Calculated properties

Calculations on zinc substituting for silicon near the interface of amorphous SiO₂ on amorphous InGaZnO₄ (d = 5.3 Å from interface 1 into a-SiO₂, local coordination 4 × O) with DFT (r2SCAN) (remark: one site in one model; shallow levels aren't counted) yield an equilibrium charge state for EF = E_VBM of a-InGaZnO₄ of 0.00 e and a stable charge state at the CBM of amorphous InGaZnO₄ of -1 e.